Calculated properties

compound & space group & case & functional & result \\
\hline
GaB3N3P & R3m & - & GFN1-xTB (tight binding) & Debye temperature ΘD from the average sound velocity 890.8 K \\
Sc4SnO2Se & P-6m2 & - & DFT-LDA & enthalpy of formation -2.25 eV/atom \\
ScAlN2 & P3m1 & - & r²SCAN & calculated direct band gap 3.450 eV \\
LiMoOsAl & F-43m & (001)-plane biaxial strain: +2.4%, cell clamped out of plane & PET-OMat-S (machine-learned potential) & strain-induced change in total energy 19.02 meV per atom; average of the two in-plane principal stresses (tension taken as positive) 8.665 GPa \\